| Crystal | Space group | Functional | Site-resolved magnetic moment (Co) [Bohr magnetons] | Site-resolved magnetic moment (Pd) [Bohr magnetons] |
|---|---|---|---|---|
| tetragonal CoPd2Cu | P4/mmm | DFT (r2SCAN) | 2.23 | 0.25 |